Computed values

The zinc–tungsten complex (Zn_Ga–W_In) in IGZO (P2/m, monoclinic) (Ga and Zn ordered in rows, charge +2, on the In site with 6 O at 2.15 to 2.21 Å, atom: O with 1 W at 1.84 Å, 1 Zn at 2.16 Å and 1 In at 2.30 Å, 1.8 Å from the defect) was studied in HSE06 ΔSCF on r2SCAN geometries (remark: such values missed their lab check), where its core-level O 1s binding-energy shift (relative to the same site in the perfect crystal) equals 1.31 eV and its core-level O 1s binding-energy shift (relative to the mean over O's sites in the perfect crystal) equals 1.21 eV.